Calculated properties

Mo6Sn2O (space group #225) | HSE06 hybrid DFT | calculated E_gap: 0.00 eV
HfO2 (space group Pca21), -4.5% uniaxial strain along [001] | GW (G0W0@r²SCAN) | calculated E_gap: 6.18 eV; vs experiment: HfO2 (phase not stated): band gap = 6.0 eV (gate dielectric)
Mg2Zn3S4Se (space group I-4m2) | vdW-DF2 | calculated E_gap: 1.90 eV
ZrTiSi (space group #139) | HSE06 hybrid DFT | calculated E_gap: 0.00 eV
LaScOs (space group #129) | GGA-PBEsol | calculated E_gap: 0.00 eV
CsBa2TaO5 (space group #71), with the lattice vectors of RbBa2TaO5 | HSE06 hybrid DFT | calculated E_gap: 4.58 eV
NaYSSe (space group #160) | HSE06 hybrid DFT | calculated E_gap: 2.88 eV
ScSn3C3N (space group Pm) | GGA-PBEsol | calculated E_gap: 1.48 eV
ordered chalcopyrite zinc tin diphosphide | HSE06 hybrid DFT | calculated E_gap: 1.68 eV; vs experiment: band gap = 1.66 eV (chalcopyrite, at Γ)
ordered Sn0.5Si0.5O2 (space group #65), P = 10 GPa | DFT-LDA | calculated E_gap: 2.59 eV
antifluorite dilithium oxide, ε = +2.4% along [110], all other strain components zero | PBE0 | calculated E_gap: 7.26 eV; vs experiment: unstrained Li2O (Fm-3m): band gap = 8.0 eV (single crystal)
MoBr6 (space group P-31m), at 4.5 GPa | HSE06+D3(BJ) | calculated E_gap: 0.37 eV
LiCdSb (space group #216) | HSE06 hybrid DFT | calculated E_gap: 1.03 eV
Sb2Te3 (space group P-1) | rVV10 | calculated E_gap: 0.31 eV; vs experiment: Sb2Te3 (R-3m): band gap = 0.3 eV (300 K)
RbLiCdF6 (space group #149) | HSE03 | calculated E_gap: 0.00 eV
ordered Mg0.25Cd0.75 (space group #221) | vdW-DF3-opt2 | calculated E_gap: 0.00 eV; vs experiment: Mg0.25Cd0.75 (DO_19, P63/mmc): band gap = 0 eV (a metal, no gap)
Mn8N (space group Fm-3m) | r2SCAN meta-GGA | calculated E_gap: 0.00 eV
CaAl2As2 (space group #166) | N12-SX | calculated E_gap: 0.62 eV
BaTiF6 (space group R-3m) | B3PW91 | calculated E_gap: 6.85 eV
ordered Cd0.5Zn0.5Te (space group #122) | r2SCAN meta-GGA | calculated E_gap: 1.42 eV
K2PtS2 (space group #71), (010) plane strained biaxially by +2% | M06 | calculated E_gap: 3.42 eV
In5AlAs2Sb4 (space group #156) | HSE06 hybrid DFT | calculated E_gap: 0.00 eV
ordered Mg0.5Hg0.5S (space group #115), ε = -3% along [100], all other strain components zero | revM06 | calculated E_gap: 3.60 eV
D019 WCo3, (10-10) plane strained biaxially by +1.5% | r²SCAN+rVV10 | calculated E_gap: 0.00 eV
YAl2S3 (space group P-3m1) | PBEsol+SOC | calculated E_gap: 0.00 eV
Tl2PdHgI6 (space group #12) | HSE06 hybrid DFT | calculated E_gap: 2.02 eV
LuSeO3F (space group #11) | LC-ωPBE | calculated E_gap: 11.12 eV
Ba2TiSnO6 (space group #225) | HISS | calculated E_gap: 5.58 eV
Co2Sn2Ge (space group #164) | GGA-PBEsol | calculated E_gap: 0.00 eV
MnAu2Ga (space group #225), uniaxial strain ∥ [110]: +1.2% | HSE06 hybrid DFT | calculated E_gap: 0.00 eV
Mg4IrCuIn2 (space group P-6m2) | HSE12s | calculated E_gap: 0.00 eV
BaSr3I4Br4 (space group #6) | r²SCAN+D3(BJ) | calculated E_gap: 4.05 eV